Calculated properties

Calculations on the etch step (*Si)2(*SiH)Si• + IF5(g) → (*Si)2(*SiH)SiF + IF4(g) (the dangling bond taking F from IF5) on hydrogen-passivated Si(100)-2×1 surface with one hydrogen atom on each dimer atom (simulation box with 1.18 nm² in-plane area) with r2SCAN+rVV10 yield a ZPE correction to the activation energy from the adsorbed state of -0.06 eV, a zero-point correction to the barrier measured from the separated reactants of -0.05 eV and a ZPE(adsorbed reactant state) − ZPE(separated reactants) of 0.01 eV. Calculations on the ligand transfer F* + Zn(C2H5)2 → C2H5* + ZnF(C2H5), which hands C2H5 to a top La atom (originally bonded to 9 F) on LaF3 (0001) surface (periodic surface cell, 1.33 nm² in area) with r2SCAN+rVV10 yield a zero-point correction to the activation barrier from the adsorbed state of -0.06 eV, a ΔZPE‡ (separated reactants → TS) of -0.02 eV, a ZPE contribution to the adsorption energy of the unreacted adsorbed state of 0.04 eV and a difference in zero-point vibrational energy between the separated products and the separated reactants of 0.00 eV. With r2SCAN+rVV10, we obtain for the ligand transfer F* + Ga(NMe2)3 → NMe2* + GaF(NMe2)2, which hands NMe2 to a top Ga atom (originally bonded to 5 F) on fivefold site of GaF3(01-12) (periodic surface cell, 2.01 nm² in area) (remark: the saddle may be that of another motion) a zero-point correction to the activation barrier from the adsorbed state of -0.07 eV and a ΔZPE‡ (separated reactants → TS) of 0.04 eV. Calculations on the reaction F* + H* → HF (ligand's removal by adsorbed hydrogen; following HF → F* + H*) on clean aluminum (111) surface (slab model with a 1.10 nm² lateral cell) with r2SCAN+rVV10 yield a ZPE contribution to the activation energy of -0.07 eV and a ZPE correction to the reaction energy, with separated products as the final state of 0.05 eV. Calculations on the etch step (*O)2SiF2 + Cl(g) → (*O)SiClF2 + *O• (Cl• breaking the Si-O back bond, from the Si side) on α-quartz SiO2(0001) slab with 9.7 F nm⁻² on the surface (periodic surface cell, 1.44 nm² in area) with r2SCAN+rVV10 yield a zero-point correction to the activation barrier from the adsorbed state of -0.05 eV. Calculations on the reaction O-H* + Ti(NMe2)4 → O-Ti(NMe2)3* + HNMe2 (first ligand exchange) on AlN (10-10) surface, OH:Al = 1:1 and H:N = 1:1 in the top layer, OH on Al and H on N (slab model with a 0.93 nm² lateral cell) with r2SCAN+rVV10 yield a zero-point energy correction to the activation energy from the adsorbed state of -0.07 eV, a difference in zero-point energy between the transition state and the separated reactants of -0.05 eV and a change in the pre-reaction adsorption energy on including ZPE of 0.02 eV. Calculations on the reaction PH3(g) → PH2* + H* (dissociative adsorption; PH2 goes to the Ga atom and H to the Sb atom) at two bonded surface atoms (bare Ga and bare Sb) on clean (110) face of GaAs (slab model with a 1.35 nm² lateral cell) with r2SCAN+rVV10 yield a zero-point energy correction to the activation energy from the adsorbed state of -0.12 eV, a difference in zero-point energy between the transition state and the separated reactants of -0.05 eV, a change in the pre-reaction adsorption energy on including ZPE of 0.07 eV and a ZPE correction to the reaction energy, separated reactants → product of 0.00 eV. With r2SCAN+rVV10, we obtain for the etch step PF3(g) → F (on 1 Si) + PF2 (on 1 N and 1 Si) (PF3 breaking its P-F bond) on β-Si3N4(0001) (clean surface) (simulation box with 1.50 nm² in-plane area) (remark: the path starts from an adduct; the saddle covers only a later part of the step; the surface is metastable, as it has a lower form) a ZPE correction to the activation energy from the adsorbed state of 0.00 eV. With r2SCAN+rVV10, we obtain for the etch step CF4(g) → CF3 (on 1 O and 1 Zr) + F (on 2 Zr) (CF4 breaking its C-F bond) on clean monoclinic ZrO2(001) surface (simulation box with 1.07 nm² in-plane area) (remark: the surface is metastable, as it has a lower form) a ZPE correction to the activation energy from the adsorbed state of -0.04 eV, a zero-point correction to the barrier measured from the separated reactants of -0.02 eV, a ZPE(adsorbed reactant state) − ZPE(separated reactants) of 0.02 eV and a zero-point energy correction to the reaction energy relative to the separated reactants of 0.03 eV. Calculations on the reaction SnH4(g) → SnH3* + H* (dissociative adsorption; SnH3 goes to the Sn atom and H to the Ge atom) at the two atoms of one dimer (bare Ge and bare Sn) on clean Ge(001)-(2×1) (slab model with a 2.56 nm² lateral cell) with r2SCAN+rVV10 yield a zero-point energy correction to the activation energy from the adsorbed state of -0.02 eV, a difference in zero-point energy between the transition state and the separated reactants of 0.01 eV and a change in the pre-reaction adsorption energy on including ZPE of 0.02 eV. With r2SCAN+rVV10, we obtain for the ligand transfer O* + SF4 → O-SF3* + F*, which hands F to a top Sc atom (originally bonded to 5 O) on clean Sc2O3(111) slab with the bixbyite structure (periodic surface cell, 1.67 nm² in area) a zero-point correction to the activation barrier from the adsorbed state of -0.01 eV, a ΔZPE‡ (separated reactants → TS) of 0.00 eV and a ZPE contribution to the adsorption energy of the unreacted adsorbed state of 0.01 eV. With r2SCAN+rVV10, we obtain for the etch step (*Ge)3GeF + H2O(g) → (*Ge)2GeF(OH) + *GeH (H2O breaking the Ge-Ge back bond) on Ge(111) with every top Ge atom bearing a single F (periodic surface cell, 1.25 nm² in area) a zero-point correction to the activation barrier from the adsorbed state of -0.15 eV, a ΔZPE‡ (separated reactants → TS) of -0.07 eV, a ZPE contribution to the adsorption energy of the unreacted adsorbed state of 0.08 eV and a ZPE correction to the reaction energy (separated reactants → product) of -0.01 eV. With r2SCAN+rVV10, we obtain for the etch step *GaF3 + *O + HF(g) + H2O(g) → *GaF3-F + *O-H + H2O(g) (HF splitting its H-F bond over GaF3 and O, with H2O as the proton's relay) on fluorinated β-Ga2O3(010) with 2.9 terminal F and 8.7 μ-F per nm² (simulation box with 1.37 nm² in-plane area) (remark: the saddle covers only a later part of the step; the surface is metastable, as it has a lower form) a ZPE correction to the activation energy from the adsorbed state of -0.03 eV and a zero-point correction to the barrier measured from the separated reactants of 0.15 eV. With r2SCAN+rVV10, we obtain for the ligand transfer F* + BCl3 → Cl* + BFCl2, which hands Cl to a top Al atom (originally bonded to 5 F) on (11-20) face of alpha-AlF3 (periodic surface cell, 1.39 nm² in area) a zero-point correction to the activation barrier from the adsorbed state of -0.02 eV, a ΔZPE‡ (separated reactants → TS) of 0.02 eV, a ZPE contribution to the adsorption energy of the unreacted adsorbed state of 0.05 eV and a difference in zero-point vibrational energy between the separated products and the separated reactants of 0.01 eV. Calculations on the reaction Cl* + SiMe3* → SiMe3Cl (ligand's removal by a reducing agent's fragment; following SiMe3Cl → SiMe3* + Cl*; the grafted Si is bonded to one Rh of the surface) on bare Rh(111) (0.99 nm² cell) with r2SCAN+rVV10 (remark: r2SCAN+rVV10's magnetism here may be an artefact) yield a ZPE contribution to the activation energy of -0.01 eV and a ZPE correction to the reaction energy, with separated products as the final state of 0.03 eV. With r2SCAN+rVV10, we obtain for the reaction H* + H* → H2(g) (recombinative desorption) at two bonded surface atoms (In-H and P-H) on otherwise clean InP(110) surface (slab model with a 1.47 nm² lateral cell) a ZPE contribution to the activation energy of -0.09 eV and a ZPE correction to the reaction energy, with separated products as the final state of -0.11 eV. Calculations on the etch step CCl4(g) → CCl3 (near the surface, with no covalent bond to it) + Cl (on 1 Ti), with the surface's Ti-O and Ti-O parted, where the CCl3 is held as a cation (CCl4 breaking its C-Cl bond) on bare anatase TiO2(001) surface (periodic surface cell, 1.28 nm² in area) with r2SCAN+rVV10 (remark: the saddle may be that of another motion; the surface is metastable, as it has a lower form) yield a zero-point correction to the activation barrier from the adsorbed state of 0.01 eV and a ΔZPE‡ (separated reactants → TS) of 0.03 eV. With r2SCAN+rVV10, we obtain for the etch step SOCl2(g) → Cl (on 1 Hf) + SOCl (on 1 Hf and 1 O), with the surface's O-Hf formed, and Hf-O parted (SOCl2 breaking its S-Cl bond) on bare a-HfO2 (periodic surface cell, 1.19 nm² in area) (remark: one patch of a glass that a learned potential made) a zero-point correction to the activation barrier from the adsorbed state of -0.01 eV, a ΔZPE‡ (separated reactants → TS) of 0.01 eV, a ZPE contribution to the adsorption energy of the unreacted adsorbed state of 0.02 eV and a ZPE correction to the reaction energy (separated reactants → product) of 0.04 eV. Calculations on the reaction N2H4(g) + Cl* → N2H3* + HCl(g) (exchange with a surface group; the molecule's H atom bonds to the surface group's Cl atom, and the rest of the molecule stays on the surface) at a surface Ga atom on H-terminated GaN(0001) apart from the reaction site (fractional H surface coverage 0.75, Ga-H at a neighbouring site, slab supercell with 1.05 nm² surface area per side) with r2SCAN+rVV10 (remark: the saddle covers only part of the step) yield a zero-point energy correction to the activation energy from the adsorbed state of -0.01 eV and a difference in zero-point energy between the transition state and the separated reactants of 0.09 eV. Calculations on the ligand transfer F* + PCl3 → Cl* + PFCl2, which hands Cl to a top Li atom (originally bonded to 5 F) on LiF (100) surface (periodic surface cell, 1.18 nm² in area) with r2SCAN+rVV10 (remark: the saddle covers only part of the step) yield a zero-point correction to the activation barrier from the adsorbed state of -0.01 eV and a ΔZPE‡ (separated reactants → TS) of -0.01 eV. Calculations on the etch step *ZnF2 + *O + HF(g) + HF(g) → *ZnF2-F + *O-H + HF(g), where F is shared with Zn and Zn (HF splitting its H-F bond over ZnF2 and O, with a second HF as the proton's relay) on fluorinated wurtzite ZnO(0001), with 5.6 bridging F per nm² (1.08 nm² cell) with r2SCAN+rVV10 (remark: the polar slab has an unscreened field; the saddle covers only a later part of the step) yield a ZPE correction to the activation energy from the adsorbed state of 0.04 eV and a zero-point correction to the barrier measured from the separated reactants of 0.16 eV. With r2SCAN+rVV10, we obtain for the reaction Ga(C2H5)2* → GaC2H5* + H* + C2H4(g) (β-hydride elimination; the group's β H atom goes to a surface Ga atom that is three or more bonds from its site) at two bonded surface atoms (Ga-H and Sb-Ga(C2H5)2) on otherwise clean GaSb(110) (1.58 nm² cell) a ZPE contribution to the activation energy of -0.17 eV and a ZPE correction to the reaction energy, with separated products as the final state of -0.21 eV. With r2SCAN+rVV10, we obtain for the reaction Al(CH3)2* → AlCH3* + CH3* (decomposition of an adsorbed fragment; the group's CH3 moves to a surface In atom that is bonded to its site, and its Al atom bonds to a surface As atom that is two bonds from its site) at two bonded surface atoms (In-CH3 and As-Al(CH3)2) on otherwise clean InAs(110) surface (slab model with a 1.57 nm² lateral cell) (remark: the surface rearranged as it relaxed) a zero point energy correction to the activation barrier from the path's start of -0.01 eV and a ZPE(final state) − ZPE(initial state) of 0.00 eV. With r2SCAN+rVV10, we obtain for the reaction Si-H* + SiCl4 → Si-SiCl3* + HCl (ligand exchange on a hydrogen-ended surface) on H/Si0.5Ge0.5(100)-(2×1) with 1 H on every dimer atom (slab model with a 1.22 nm² lateral cell) (remark: one random arrangement of the alloy) a zero-point energy correction to the activation energy from the adsorbed state of -0.07 eV, a difference in zero-point energy between the transition state and the separated reactants of -0.06 eV, a change in the pre-reaction adsorption energy on including ZPE of 0.01 eV and a zero-point vibrational contribution to the energy of reaction, from isolated reactants to isolated products of -0.05 eV.